Q: What does LC-ωPBE-D3(BJ)/SMD//B3LYP-D4 with no outer waters and a literature proton hydration energy give for [GaF₂(H₂O)₄]⁺(aq) = [GaF₂(OH)(H₂O)₃](aq) + H⁺(aq) (remark: the same calculation in ωB97M-V/SMD missed its lab check; the method's mean absolute error on like measurements is 4.1 log units)?
A: The pKa at 25 °C is 5.7.

Q: What does r2SCAN with spin–orbit coupling give for ε-Ti2N in P42/mnm (remark: not checked against measurements)?
A: The ballistic conductance per area (across the (001) plane) is 0.817 ×10¹⁵ S/m², the ballistic conductance per area (across the (100) plane) is 0.427 ×10¹⁵ S/m², the ballistic conductance per area (across the (110) plane) is 0.423 ×10¹⁵ S/m², the ballistic conductance per area (across the (101) plane) is 0.738 ×10¹⁵ S/m², the ballistic conductance per area (across the (111) plane) is 0.690 ×10¹⁵ S/m² and the ballistic conductance per area (mean over all planes) is 0.581 ×10¹⁵ S/m².

Q: What does vdW-DF2 give for MoCl₅ on O-terminated TiN(111), with 1 ML O in the next-layer N sites and 1/3 of the O atoms capped by H (undissociated, 1.08 molecules/nm²) (remark: not checked against measurements; an idealized termination; a bond of the surface opens)?
A: The adsorption energy (negative if bound) is -2.48 eV.

Task: estimate the DD-RSH-CAM result for F incorporated on the As sublattice in CuAu-I GaAlAs₂ (ordered alloy).
Answer: highest stable charge 2 e and lowest stable charge -2 e

Task: estimate the LAK ΔSCF on r2SCAN geometries result for an O atom (neighbours Zn at 1.85 Å (which has 3 O), In at 2.09 Å (5 O), Zn at 2.10 Å (4 O), Zn at 2.22 Å (4 O); 2.76 Å from the defect) at an O vacancy (charge 0; the missing O was bonded to 2 In and 3 Zn; nearest metals Zn at 1.7 Å, In at 2.0 Å, Zn at 2.2 Å, Zn at 2.6 Å and In at 2.6 Å) in non-crystalline In-Zn oxide of metal composition In:Zn = 1:1 (remark: not checked against measurements; a learned potential made the glass).
Answer: core-level O 1s binding-energy shift (relative to its element's mean in the defect-free film) 0.67 eV

Task: estimate the HSE06 on r2SCAN geometries result for an ordered alloy with Sb on 1 of 16 Si sites in Si in Fd-3m (neutral Si15Sb cell of symmetry F-43m, in tension along [111], other stresses relaxed) (remark: not checked against measurements; a rough estimate, from a coarse k-mesh; earlier instabilities weren't tested).
Answer: ideal tensile strength (estimated at r2SCAN's peak strain) 17.4 GPa

Task: estimate the scalar-relativistic r2SCAN result for an isolated pair of neutral O and I atoms (lowest electronic state found, head-on collision, by centre-of-mass energy) (remark: not checked against measurements).
Answer: distance of closest approach (at 1000 eV) 0.4742 Å and distance of closest approach (at 3000 eV) 0.3072 Å

Task: estimate the r2SCAN on r2SCAN+rVV10 geometries result for a surface N atom (bonded to H and 3 Ga; level with the adsorbate-free surface's top heavy atom) beside reacted acetylacetone (enol) (split into C5H7O2 (on Ga) and H (on N)) on bare GaN(10-10) (coverage 1.01 per nm²) (remark: other products may be lower).
Answer: Bader charge of N (ground state) -1.50 e and Bader charge of N (with the core hole, counting its charge) -1.32 e

Q: What does r2SCAN + Landauer transport give for the asymmetric 44.4° grain boundary (1 -11 5)/(-1 -1 1) (Σ21) in bcc W (remark: this method missed its lab check; a form of nearly equal energy has another resistance)?
A: The specific resistance is 1.24 fΩ m², the mean electron reflection probability (incident from the (1 -11 5) grain) is 51.5 %, the mean electron reflection probability (incident from the (-1 -1 1) grain) is 51.0 % and the Landauer conductance per area is 0.4135 ×10¹⁵ S/m².

Q: What does GGA-PBEsol give for the band of the bend of OH bonded to Si (the highest in wavenumber of 3 such; one mode per cell) at the reacting site after the step O-SiH2I* + H2O → O-SiH2(OH)* + HI (earlier: SiH2I2 binds at O-H and loses I as HI) on α-cristobalite SiO2(101) with 4.9 single silanols per nm² (1.6 nm² cell) (remark: not checked against measurements; the product may have lower forms; rough, from few k-points)?
A: The infrared intensity (per cell, summed over both in-plane directions) is 150 km/mol.

Task: estimate the GGA-PBEsol result for monoclinic P21/c ZrO₂ with 12.5% cation-site Bi doping and 3.12% of O sites vacant for charge compensation (fully relaxed Zr₂₈Bi₄O₆₂ supercell, one special quasi-random structure).
Answer: mean static permittivity (at fixed strain) 22.5, lowest principal static permittivity (at fixed strain) 19.0, middle principal static permittivity (at fixed strain) 22.8 and highest principal static permittivity (at fixed strain) 25.6

Q: What does ωB97X-D3(BJ) give for the metathesis reaction NbF₅ + SiH₂I₂ → NbF₄I + SiH₂FI in the gas phase?
A: The Nb-F distance (reacting bond in the first reactant) is 1.87 Å, the Nb-F Mayer bond order (reacting bond in the first reactant) is 0.93, the Hirshfeld charge on the Nb in the first reactant is 1.16 e, the Si-I distance (reacting bond in the second reactant) is 2.41 Å, the Si-I Mayer bond order (reacting bond in the second reactant) is 1.18 and the Hirshfeld charge on the Si in the second reactant is 0.24 e.